Calculated properties

triclinic Cu₄SSe₃Sn₂Te₂ (P1) by GGA-PBEsol => arithmetic mean of the Voigt and Reuss shear moduli 21.53 GPa, Young's modulus (Voigt–Reuss–Hill average) 57.92 GPa, Poisson's ratio (Voigt–Reuss–Hill average) 0.345, aggregate compressional wave velocity V_P 3.922 km/s, transverse acoustic velocity v_T in polycrystalline form 1.907 km/s, θ_D from elastic constants 221.9 K
tetragonal calcium tungstate (I4₁/amd) by PET-OMAD-S (machine-learned potential) => arithmetic mean of the Voigt and Reuss shear moduli 27.21 GPa, Young's modulus (Voigt–Reuss–Hill average) 73.01 GPa, energy relative to the I41/a phase 50.18 meV atom⁻¹, Poisson's ratio (Voigt–Reuss–Hill average) 0.341, aggregate compressional wave velocity V_P 4.601 km/s, transverse acoustic velocity v_T in polycrystalline form 2.258 km/s; vs experimental value: CaWO4 (I41/a): shear modulus = 37 GPa, Young's modulus = 96 GPa; CaWO4 (tetragonal, I41/a): Poisson's ratio = 0.293 (295 K, Hill average of measured adiabatic single-crystal elastic constants), longitudinal speed of sound = 4.553 km/s (295 K, Hill average of single-crystal elastic constants), transverse speed of sound = 2.465 km/s (295 K, Hill average of single-crystal elastic constants)
orthorhombic BiO₄Sc (Cmmm) by PET-OMAD-S (machine-learned potential) => arithmetic mean of the Voigt and Reuss shear moduli 67.46 GPa, Young's modulus (Voigt–Reuss–Hill average) 176.4 GPa, Poisson's ratio (Voigt–Reuss–Hill average) 0.307, aggregate compressional wave velocity V_P 5.957 km/s, transverse acoustic velocity v_T in polycrystalline form 3.140 km/s, θ_D from elastic constants 446.1 K
wolframite-type gallium tantalate (P2/c) by MACE-MPA-0 (machine-learned potential) => arithmetic mean of the Voigt and Reuss shear moduli 81.20 GPa, Young's modulus (Voigt–Reuss–Hill average) 212.6 GPa, Poisson's ratio (Voigt–Reuss–Hill average) 0.309, aggregate compressional wave velocity V_P 6.088 km/s, transverse acoustic velocity v_T in polycrystalline form 3.201 km/s, θ_D from elastic constants 479.3 K
hexagonal Na₃P₂SbSr₃ (P-62m) by PET-OMAD-S (machine-learned potential) => arithmetic mean of the Voigt and Reuss shear moduli 26.11 GPa, Young's modulus (Voigt–Reuss–Hill average) 62.69 GPa, C11 63.69 GPa, C12 16.01 GPa, C13 20.15 GPa, C33 75.90 GPa
triclinic As₃Cd₂GePSi (P1) by PET-OMat-S (machine-learned potential) => arithmetic mean of the Voigt and Reuss shear moduli 29.95 GPa, Young's modulus (Voigt–Reuss–Hill average) 76.50 GPa, Poisson's ratio (Voigt–Reuss–Hill average) 0.277, aggregate compressional wave velocity V_P 4.462 km/s, transverse acoustic velocity v_T in polycrystalline form 2.478 km/s, θ_D from elastic constants 282.0 K
NiAs-type magnesium selenide by r²SCAN => arithmetic mean of the Voigt and Reuss shear moduli 37.76 GPa, Young's modulus (Voigt–Reuss–Hill average) 95.36 GPa, C11 122.0 GPa, C12 47.77 GPa, C13 27.89 GPa
ZnHg3SSeTe2 (Cm) by PET-OMAD-S (machine-learned potential) => arithmetic mean of the Voigt and Reuss shear moduli 14.85 GPa, Young's modulus (Voigt–Reuss–Hill average) 40.41 GPa, highest zone-center phonon frequency of the computed cell 277.5 cm^-1, ΔE_mix vs. I-42m Hg₄SSeTe₂ and I-42m Zn₄SSeTe₂ 2.379 meV atom⁻¹, Poisson's ratio (Voigt–Reuss–Hill average) 0.360, aggregate compressional wave velocity V_P 3.026 km/s
triclinic Mg₆OS₃Se₂ (P1) by SevenNet-l3i5 (machine-learned potential) => arithmetic mean of the Voigt and Reuss shear moduli 20.05 GPa, Young's modulus (Voigt–Reuss–Hill average) 53.58 GPa, highest zone-center phonon frequency of the computed cell 392.7 cm^-1, ΔE_mix vs. Cc Mg₃S₂Se and Cc Mg₃O₂Se 27.63 meV atom⁻¹, Poisson's ratio (Voigt–Reuss–Hill average) 0.336, aggregate compressional wave velocity V_P 5.553 km/s
MgAg4Sn (F-43m) by MACE-MPA-0 (machine-learned potential) => arithmetic mean of the Voigt and Reuss shear moduli 18.22 GPa, Young's modulus (Voigt–Reuss–Hill average) 49.78 GPa, C11 76.86 GPa, C12 54.41 GPa, C44 25.21 GPa, Poisson's ratio (Voigt–Reuss–Hill average) 0.366
hexagonal O₂RbY (P6₃/mmc) by PET-OMat-S (machine-learned potential) => arithmetic mean of the Voigt and Reuss shear moduli 44.21 GPa, Young's modulus (Voigt–Reuss–Hill average) 111.4 GPa, C11 176.2 GPa, C12 50.37 GPa, C13 27.98 GPa, C33 139.2 GPa
tetragonal CdKNaS₄Sn (I-4) by PET-OMAD-S (machine-learned potential) => arithmetic mean of the Voigt and Reuss shear moduli 9.37 GPa, Young's modulus (Voigt–Reuss–Hill average) 25.20 GPa, C11 63.63 GPa, C12 27.94 GPa, C13 17.86 GPa, C33 24.55 GPa
BiInO2S (P4mm) by GGA-PBEsol => arithmetic mean of the Voigt and Reuss shear moduli 28.45 GPa, Young's modulus (Voigt–Reuss–Hill average) 77.40 GPa, C11 153.9 GPa, C12 89.44 GPa, C13 56.37 GPa
YAgOSe (P4/nmm) by MACE-MPA-0 (machine-learned potential) => arithmetic mean of the Voigt and Reuss shear moduli 23.68 GPa, Young's modulus (Voigt–Reuss–Hill average) 63.10 GPa, C11 123.7 GPa, C12 48.64 GPa, C13 38.78 GPa, C33 80.30 GPa
monoclinic CuInPd (C2/m) by MACE-MPA-0 (machine-learned potential) => arithmetic mean of the Voigt and Reuss shear moduli 32.04 GPa, Young's modulus (Voigt–Reuss–Hill average) 87.35 GPa, Poisson's ratio (Voigt–Reuss–Hill average) 0.363, aggregate compressional wave velocity V_P 3.911 km/s, transverse acoustic velocity v_T in polycrystalline form 1.813 km/s, θ_D from elastic constants 240.4 K
cubic CHf₃Sn (Pm-3m) by PET-OMat-S (machine-learned potential) => arithmetic mean of the Voigt and Reuss shear moduli 34.55 GPa, Young's modulus (Voigt–Reuss–Hill average) 95.57 GPa, C11 177.0 GPa, C12 115.8 GPa, C44 37.47 GPa, Poisson's ratio (Voigt–Reuss–Hill average) 0.383
tetragonal LiSnY₂ (P4/mmm) by PET-OMAD-S (machine-learned potential) => arithmetic mean of the Voigt and Reuss shear moduli 29.76 GPa, Young's modulus (Voigt–Reuss–Hill average) 74.26 GPa, C11 93.03 GPa, C12 11.74 GPa, C13 39.80 GPa, C33 73.48 GPa
tetragonal AgCuInS₄Tl (I-4) by PET-OMat-S (machine-learned potential) => arithmetic mean of the Voigt and Reuss shear moduli 18.47 GPa, Young's modulus (Voigt–Reuss–Hill average) 49.74 GPa, C11 68.17 GPa, C12 48.49 GPa, C13 46.51 GPa, C33 67.32 GPa
trigonal SSe₇Sn₃Ti (P3m1) by rVV10 => arithmetic mean of the Voigt and Reuss shear moduli 18.00 GPa, Young's modulus (Voigt–Reuss–Hill average) 46.12 GPa, C11 98.49 GPa, C12 28.85 GPa, C13 18.01 GPa, C33 34.53 GPa
Al4NP3 (Cm) by PET-OMat-S (machine-learned potential) => arithmetic mean of the Voigt and Reuss shear moduli 52.63 GPa, Young's modulus (Voigt–Reuss–Hill average) 132.9 GPa, highest zone-center phonon frequency of the computed cell 615.6 cm^-1, Poisson's ratio (Voigt–Reuss–Hill average) 0.263, Vickers hardness (empirical model) 7.947 GPa, aggregate compressional wave velocity V_P 8.080 km/s
tetragonal AtBa₄Cl₃H₄ (I4mm) by PET-MAD-S 1.6 (machine-learned potential) => arithmetic mean of the Voigt and Reuss shear moduli 10.13 GPa, Young's modulus (Voigt–Reuss–Hill average) 25.20 GPa, highest zone-center phonon frequency of the computed cell 967.5 cm^-1, ΔE_mix vs. P4/nmm BaHAt and P4/nmm BaHCl 45.87 meV atom⁻¹, Poisson's ratio (Voigt–Reuss–Hill average) 0.244, aggregate compressional wave velocity V_P 2.554 km/s
MgAlAsO (Pca21) by MACE-MPA-0 (machine-learned potential) => arithmetic mean of the Voigt and Reuss shear moduli 22.69 GPa, Young's modulus (Voigt–Reuss–Hill average) 61.73 GPa, highest zone-center phonon frequency of the computed cell 559.6 cm^-1, Poisson's ratio (Voigt–Reuss–Hill average) 0.361, aggregate compressional wave velocity V_P 5.494 km/s, transverse acoustic velocity v_T in polycrystalline form 2.565 km/s
BaCu2AlS4 (I-42m) by PET-OMAD-S (machine-learned potential) => arithmetic mean of the Voigt and Reuss shear moduli 24.62 GPa, Young's modulus (Voigt–Reuss–Hill average) 65.68 GPa, Poisson's ratio (Voigt–Reuss–Hill average) 0.334, aggregate compressional wave velocity V_P 4.799 km/s, transverse acoustic velocity v_T in polycrystalline form 2.399 km/s, θ_D from elastic constants 293.4 K
tetragonal AgAl₆IrTi (P4mm) by PET-OMat-S (machine-learned potential) => arithmetic mean of the Voigt and Reuss shear moduli 31.71 GPa, Young's modulus (Voigt–Reuss–Hill average) 85.28 GPa, C11 173.7 GPa, C12 15.88 GPa, C13 78.38 GPa, C33 134.1 GPa